According to PBEsol on HSE06 geometries, Ni on Hf's site in monoclinic HfO2 (P21/c) (charge +1, spin 1/2, about C1 symmetry, nucleus: O with 3 Hf at 2.04 to 2.17 Å, 2.79 Å from the atom with the most spin) (remark: a lower, rearranged state exists; the ground state is unsure) has an isotropic ¹⁷O HFCC of -4.83 MHz, an axial component of the ¹⁷O hyperfine tensor, (A∥ − A_iso)/2 of -9.54 MHz, an e²qQ/h for ¹⁷O of 0.89 MHz and an atomic spin population (Voronoi partitioning) of 0.060 electrons.

At the PBEsol on HSE06 geometries level, Sn at the Si position (Sn_{Si}) in α-quartz silica (charge -1, spin 1/2, about C1 symmetry, nucleus: O with 1 Si at 1.58 Å and 1 Sn at 1.98 Å, 1.98 Å from the atom with the most spin) (remark: a lower, rearranged state exists) shows an isotropic ¹⁷O HFCC of -49.3 MHz, an axial component of the ¹⁷O hyperfine tensor, (A∥ − A_iso)/2 of -6.57 MHz, an e²qQ/h for ¹⁷O of -4.47 MHz and an atomic spin population (Voronoi partitioning) of 0.045 electrons.